Calculated properties

HSE06+D3(BJ) gives In4TeSe2S (Cm) (under biaxial strain of -4.5% in the (100) plane, other dimensions fixed) (remark: without LO-TO splitting) a top zone-centre optical mode of 311 cm⁻¹.